First-principles data

compound; symmetry; system; theory; energy relative to the unstrained cell [meV/atom]; mean in-plane stress, positive in tension [GPa]
SnSiO4; Cmmm; +1.6% biaxial strain in the (100) plane, other dimensions held; CHGNet 0.3.0+D3(BJ) (machine-learned potential); 7.872; 7.441
Ti3ZrO8; P2/m; biaxially strained by +1.5% in the (100) plane; PET-OMAD-S (machine-learned potential); 4.344; 4.375